Calculated properties

Compound, Space group, System, Method, Result
Re3B4, P-3m1, (10-11) surface, r²SCAN, specific surface energy 3.57 J/m^2
B₈Nb₇Ru₆, Immm, -, r²SCAN, mean atomic volume 11.8 Å^3/atom